compound	symmetry	system	functional	remark	result
fcc platinum	-	substitutional Pb (Pb(Pt)), on 1 of 27 sublattice sites	BLYP	doubtful: it includes the strain energy of another functional's geometry	substitution energy 0.4 eV
Sc3Co7Ga2	C2/m	-	r2SCAN meta-GGA	-	density of states within about 0.4 eV of the Fermi level 0.797 states/eV per atom; spin polarisation near the Fermi level -46.32 %; largest spin moment on one atom 1.756 μB
SrMg2Rh2	I4/mmm	Al replacing Mg (Al(Mg)), on 1 of 10 sublattice sites	SOGGA	doubtful: it includes the strain energy of another functional's geometry	substitution energy -1.3 eV
RbLiSnBr6	P312	-	DFT (PBEsol)	-	mean electron effective mass 0.69 electron masses
MgSc2Ni(110) surface	P4/mmm	6.8 Å slab	DFT (PBEsol)	-	surface energy 1.3 J/m²
YB4	P4/mbm	Ga substituting for B (site 1 of 3), 1 in 32	mBEEF	doubtful: it includes the strain energy of another functional's geometry	substitution energy 4.8 eV
Sc2SbS	R3m	neutral vacant Sc site (Va(Sc)) (site 2 of 2), supercell of 28 atoms	HSEsol	-	density of states within about 0.4 eV of the Fermi level 0.439 states/eV per atom
TiZnIn2	P4/mmm	-	r2SCAN meta-GGA	-	density of states within about 0.4 eV of the Fermi level 0.364 states/eV per atom
SrMg2H6	P-31m	(11-20) surface, 10.2 Å film	LAK	doubtful: the cells may differ in a second way, such as a distortion that only some of them made, so their differences needn't come from the stated change	ionization potential 5.7 eV
La3Cu4Zn7	C2/m	neutral Zn-on-Cu antisite (Zn(Cu)) (5-fold site), 28-atom supercell, referenced to the pure elements	HSE06 hybrid DFT	doubtful: it includes the strain energy of another functional's geometry	formation energy -0.2 eV
Ag12InSn3	P4/mmm	neutral vacant Ag site (Va(Ag)) (site 2 of 5), supercell of 32 atoms	TM	-	density of states within about 0.4 eV of the Fermi level 0.350 states/eV per atom
ZrSe2Br2	P-1	ultrathin sheet, 1-layer slab	r2SCAN+D3(BJ)	-	ionization potential 6.1 eV